DFT results

Formula & Symmetry & System & Method & Remark & Substitution energy E_sub [eV] \\
\hline
MoTiSe2Te2 & P-6m2, no. 187 & Sb on the Se site (Sb_Se), ε_biaxial = -0.8%, strain plane (0001) in the ordered-cell basis, doping level 1/8 & PET-MAD-S 1.6 (machine-learned potential) & doubtful: it includes the strain energy of another functional's geometry & 1.60 \\
SnSi4C3Ge2 & Cm, no. 8 & As on the Ge site (As_Ge) (site 2 of 2), 1 out of 6 & DFT (PBE) & - & 0.01 \\